| Formula | Symmetry | Case | Theory | Lowest optical phonon at the zone centre (negative if imaginary) [cm⁻¹] |
|---|---|---|---|---|
| HfRu2Ga | P4/mmm, No. 123 | - | PET-OMat-S (machine-learned potential) | 107.7 |
| SiBr2Cl | C2/m | at 1.5 GPa | DFT (LDA) | 44.53 |